DFT results

| compound | symmetry | case | functional | conduction band minimum below the vacuum level [eV] |
|---|---|---|---|---|
| CaBiBS4 | #12 | two-dimensional crystal, thickness of 2 layers | TASK | 3.22 |
| ZnHfN2 | #122 | (110) surface plane, 6.6 Å thick film | r2SCAN meta-GGA | 2.53 |